When an O atom (bonded to 3 Ga at 1.83 to 1.89 Å) in amorphous In-Ga-O with In:Ga = 1:5 (pristine, quenched model 4) is calculated with r2SCAN with semicore states (remark: such values missed their lab check; a learned potential made the glass), the oxygen-17 quadrupolar coupling C_Q is 6.50 MHz.
We ran r2SCAN with semicore states on an O atom (bonded to 2 In and 1 Ga at 1.84 to 2.27 Å) in amorphous In-Ga oxide (In:Ga = 1:2) (defect-free, quenched sample 7) (remark: such values missed their lab check; a learned potential made the glass) and found that its oxygen-17 quadrupolar coupling C_Q is 4.95 MHz.
We ran r²SCAN on an O atom (bonded to 2 Ga and 1 Zn; 3.03 Å from the defect) at interstitial H (charge +1; as a hydroxyl; nearest metals Ga at 2.4 Å, Zn at 2.5 Å, Zn at 2.5 Å, Ga at 2.6 Å and Ga at 2.8 Å) in amorphous Ga-Zn-O with Ga:Zn = 5:1 (remark: such values missed their lab check; a learned potential made the glass) and found that its oxygen-17 quadrupolar coupling C_Q is 5.77 MHz and its EFG asymmetry parameter η is 0.24.
We ran r²SCAN on an O atom (bonded to 3 Ga; 2.92 Å from the defect) at interstitial H (charge +1; as a hydroxyl; nearest metals Ga at 2.4 Å, Ga at 2.6 Å, In at 2.7 Å, Ga at 2.8 Å and Ga at 3.0 Å) in amorphous InGaZnO_x (In/Ga/Zn molar ratio 2/3/1) (remark: such values missed their lab check; a learned potential made the glass; the sign means little, as η is near 1) and found that its oxygen-17 quadrupolar coupling C_Q is 3.48 MHz and its EFG asymmetry parameter η is 0.95.